Simulation summary

amorphous ternary oxide containing indium and gallium in a mole ratio of 1 to 5, Ga atom (bonded to 4 O; 3.71 Å from the defect) at interstitial H (charge -1; as H on metal; nearest metals Ga at 1.5 Å, Ga at 2.7 Å, Ga at 2.8 Å, Ga at 2.9 Å and Ga at 3.1 Å) by r²SCAN (remark: not checked against measurements; a learned potential made the glass; usually not the lowest form at this charge; without the cell's charged background, about 0.2 eV higher per unit of positive charge; with the core hole its sign may differ) -> Ga 1s binding energy shift in the initial-state approximation, relative to the Ga mean in the pristine film 0.39 eV, initial-state chemical shift of the Ga 1s XPS binding energy from the same atom's defect-free value -0.09 eV
amorphous ternary oxide containing gallium and zinc in a mole ratio of 2 to 1, Ga atom (bonded to 4 O; 3.69 Å from the defect) at an O vacancy holding two H (charge 0; as two H on metals; the missing O was bonded to 2 Ga and 1 Zn; nearest metals Ga at 1.7 Å, Ga at 1.9 Å, Zn at 2.0 Å, Zn at 3.0 Å and Ga at 3.1 Å) by r²SCAN (remark: not checked against measurements; a learned potential made the glass; with the core hole its sign may differ) -> Ga 1s binding energy shift in the initial-state approximation, relative to the Ga mean in the pristine film -0.15 eV, initial-state chemical shift of the Ga 1s XPS binding energy from the same atom's defect-free value 0.04 eV
amorphous In-Ga-Zn oxide (In:Ga:Zn = 1:3:2), Ga atom (bonded to 5 O; 2.91 Å from the defect) at interstitial H (charge -1; as a hydroxyl; nearest metals Zn at 2.7 Å, Ga at 2.7 Å, Ga at 2.9 Å, In at 2.9 Å and Ga at 3.2 Å) by r²SCAN (remark: not checked against measurements; a learned potential made the glass; metals trap two of the electrons, and in HSE06 such forms are almost never as stable as charge +1; without the cell's charged background, about 0.2 eV higher per unit of positive charge; with the core hole its sign may differ) -> Ga 1s binding energy shift in the initial-state approximation, relative to the Ga mean in the pristine film 0.38 eV, initial-state chemical shift of the Ga 1s XPS binding energy from the same atom's defect-free value 0.20 eV
non-crystalline Ga2O3, Ga atom (bonded to 4 O; 2.40 Å from the defect) at interstitial H (charge -1; as a hydroxyl; nearest metals Ga at 2.4 Å, Ga at 2.4 Å, Ga at 2.9 Å, Ga at 3.3 Å and Ga at 3.4 Å) by r²SCAN (remark: not checked against measurements; a learned potential made the glass; metals trap two of the electrons; includes a lasting rearrangement of the glass; without the cell's charged background, about 0.2 eV higher per unit of positive charge; with the core hole its sign may differ) -> Ga 1s binding energy shift in the initial-state approximation, relative to the Ga mean in the pristine film 0.34 eV, initial-state chemical shift of the Ga 1s XPS binding energy from the same atom's defect-free value 0.47 eV
amorphous In-Ga-Zn oxide (In:Ga:Zn = 1:4:1), Ga atom (bonded to 5 O; 2.92 Å from the defect) at an O vacancy holding one H (charge +1; as H on metal; the missing O was bonded to 2 Ga; nearest metals Ga at 1.8 Å, Ga at 2.4 Å, Zn at 2.7 Å, Ga at 2.9 Å and Zn at 3.0 Å) by r²SCAN (remark: not checked against measurements; a learned potential made the glass; without the cell's charged background, about 0.2 eV higher per unit of positive charge; with the core hole its sign may differ) -> Ga 1s binding energy shift in the initial-state approximation, relative to the Ga mean in the pristine film 0.04 eV, initial-state chemical shift of the Ga 1s XPS binding energy from the same atom's defect-free value 0.00 eV
amorphous multicomponent oxide with In, Ga and Zn cations in a mole ratio of 1:1:2, Ga atom (bonded to 5 O; to 4 O without the defect; 3.14 Å from the defect) at an O vacancy with one H 3.1 Å away (charge -1; as H on metal; the missing O was bonded to 2 Ga and 1 Zn; the metals nearest to the vacant site are In at 1.8 Å, Zn at 2.1 Å, Ga at 2.7 Å, In at 3.0 Å and Ga at 3.1 Å) by r²SCAN (remark: not checked against measurements; a learned potential made the glass; it may ionize in a larger cell; metals trap two of the electrons, and in HSE06 such forms are almost never as stable as charge +1; without the cell's charged background, about 0.2 eV higher per unit of positive charge; with the core hole its sign may differ) -> Ga 1s binding energy shift in the initial-state approximation, relative to the Ga mean in the pristine film -0.32 eV, initial-state chemical shift of the Ga 1s XPS binding energy from the same atom's defect-free value -0.61 eV
amorphous ternary oxide containing gallium and zinc in a mole ratio of 5 to 1, Ga atom (bonded to 4 O; 2.45 Å from the defect) at interstitial H (charge +1; as a hydroxyl; nearest metals Ga at 2.4 Å, Ga at 2.4 Å, Ga at 2.5 Å, Ga at 2.9 Å and Zn at 3.1 Å) by r²SCAN (remark: not checked against measurements; a learned potential made the glass; without the cell's charged background, about 0.2 eV higher per unit of positive charge; with the core hole its sign may differ) -> Ga 1s binding energy shift in the initial-state approximation, relative to the Ga mean in the pristine film -0.11 eV, initial-state chemical shift of the Ga 1s XPS binding energy from the same atom's defect-free value 0.17 eV
amorphous In-Ga oxide (In:Ga = 1:2), Ga atom (bonded to 4 O; 2.83 Å from the defect) at interstitial H (charge +1; as a hydroxyl; nearest metals Ga at 2.5 Å, In at 2.6 Å, Ga at 2.7 Å, Ga at 2.8 Å and In at 3.2 Å) by r²SCAN (remark: not checked against measurements; a learned potential made the glass; without the cell's charged background, about 0.2 eV higher per unit of positive charge; with the core hole its sign may differ) -> Ga 1s binding energy shift in the initial-state approximation, relative to the Ga mean in the pristine film 0.51 eV, initial-state chemical shift of the Ga 1s XPS binding energy from the same atom's defect-free value 0.13 eV